We ran ωB97M-V//ωB97X-D3(BJ) on gaseous CoF(iPr-amd) (name: (N,N'-diisopropylacetamidinato)fluorocobalt) and found that its cobalt 3d content of the orbital containing the added electron in the relaxed negative ion is 97 % and its r.m.s. radius of the attached electron's orbital in the geometry-optimised anion is 0.8 Å.